- ordered In<sub>0.5</sub>Ga<sub>0.5</sub>As (P-4m2), (100) slab, t<sub>film</sub> = 6.2 Å: AM05 valence band maximum below the vacuum level 4.8 eV
- Ni<sub>3</sub>InAl<sub>2</sub> (P4/mmm), (110) slab, t<sub>film</sub> = 4.1 Å: DFT (r2SCAN) avg. NN distance r<sub>NN</sub> 2.455 angstrom, film thickness measured between the outermost atomic centers 2.440 angstrom, closest atom–atom distance 2.387 angstrom
- La<sub>2</sub>Rh<sub>2</sub>Pd, (100) thin film, thickness: approx. 9 Å, indexing: ordered cell, substitution: Pr for outermost La: DFT (PBEsol) avg. NN distance r<sub>NN</sub> 2.686 angstrom, thickness t measured between outermost atomic centres 7.206 angstrom, distance from a substituted site to the nearest host atom in the film 2.683 angstrom
- Sr<sub>2</sub>MnAsO<sub>6</sub> (I4/m), hydrogen-on-oxygen substitution (site 1 of 2), sublattice concentration 1/24: N12 M<sub>tot</sub> per cell 16.94 μ_B, highest spin moment of any atom 3.662 μ_B
- Zn12Sb5As3O24 (P1): DFT (PBEsol) effective mass of electrons 1.81 m₀
- Pt<sub>3</sub>Cu<sub>2</sub>Al<sub>3</sub> (P4mm), neutral aluminum vacancy defect (next to 4 Al, 4 Cu and 4 Pt), 32-atom cell, chemical potentials of the pure elements: MACE-MPA-0 (machine-learned potential) E<sub>f</sub> 1.7 eV
- CdGa<sub>2</sub>HfO<sub>6</sub> (P-3m1), (10-10) slab, t<sub>film</sub> = 5.9 Å: DFT (PBEsol) valence band maximum below the vacuum level 5.9 eV
- Rh<sub>5</sub>PdSe<sub>8</sub> (F222), sulfur-on-selenium substitution (next to 1 Pd and 3 Rh), sublattice concentration 1/16: DFT (PBEsol) DOS within ~0.4 eV of E<sub>F</sub> 0.518 states/eV per atom
- ordered MgSe<sub>0.75</sub>S<sub>0.25</sub> (Pm-3m): AM05 calculated electronic band gap 1.9 eV
- Ca<sub>4</sub>GeTe<sub>3</sub>Se<sub>2</sub> (P1): DFT (LDA) (remark: doubtful: it includes the strain energy of another functional's geometry) formation energy from the elements -1.5 eV per atom
- YNi<sub>2</sub>Zn<sub>4</sub> (I4/mmm), (100) slab, t<sub>film</sub> = 9.5 Å: DFT (PBEsol) E<sub>vac</sub> − E<sub>F</sub> 4.1 eV
- elemental tantalum (Ta) (Im-3m): hybrid DFT (HSE06) DOS within ~0.2 eV of E<sub>F</sub> 1.025 states/eV per atom, Fermi velocity averaged over the Fermi surface 7.472 10⁵ m/s
- geikielite (magnesium titanium trioxide): GW (G0W0@r²SCAN) calculated widest band gap in the vicinity of the Fermi level 5.771 eV, calculated energy gap between occupied and unoccupied states 5.771 eV; vs expt.: band gap 3.7 eV (298 K)
- AlTiTaO<sub>6</sub> (P4<sub>2</sub>nm), neutral aluminum vacancy defect, 36-atom host supercell: TM (remark: doubtful: the moment doesn't fit the electron count, so bands are partly filled on this k-mesh) M<sub>tot</sub> per cell 1.963 μ_B, highest spin moment of any atom 0.293 μ_B
- NbCuSe<sub>2</sub> (P6<sub>3</sub>mc), (11-20) slab, t<sub>film</sub> = 8.8 Å: hybrid DFT (HSE06) electron affinity 4.3 eV
- PtAg<sub>5</sub> (P-62m), (10-10) slab, t<sub>film</sub> = 8.5 Å: DFT (r2SCAN) avg. NN distance r<sub>NN</sub> 2.784 angstrom, film thickness measured between the outermost atomic centers 7.022 angstrom, closest atom–atom distance 2.781 angstrom
- CaLaAgSi3 (Fmmm), neutral Si interstitial, 24-atom cell, from the pure elements: N12 E<sub>f</sub> 1.9 eV
- BaMoSbO<sub>6</sub> (P312): DFT (r2SCAN) volume per atom 16 Å3/atom
- Co2PtNi2 (I4/mmm), (110) surface, 3.6 Å film: hybrid DFT (HSE06) calculated electronic band gap 0.0 eV
- SrCa<sub>5</sub>Zn<sub>6</sub> (Cmmm): BEEF-vdW (remark: doubtful: it includes the strain energy of another functional's geometry) formation energy from the elements -0.3 eV per atom
- Y<sub>3</sub>Au<sub>5</sub> (P-62m), (10-10) slab, t<sub>film</sub> = 12.6 Å: N12 E<sub>vac</sub> − E<sub>F</sub> 3.2 eV
- ordered Sr<sub>0.75</sub>Ca<sub>0.25</sub>Rh<sub>2</sub> (Cm), neutral strontium vacancy defect (next to 3 Ca, 12 Rh and 1 Sr), 36-atom host supercell: DFT (r2SCAN) mean outward NN displacement Δr around the defect -0.105 angstrom, maximum displacement of a host atom from its unrelaxed position 0.375 angstrom
- YAg<sub>2</sub>Al (Fm-3m), (110) slab, t<sub>film</sub> = 11.9 Å: DFT (PBEsol) surface formation energy 1.2 J m⁻²
- Ba<sub>2</sub>SrCaO<sub>4</sub> (P4/mmm): DFT (r2SCAN) volume per atom 19 Å3/atom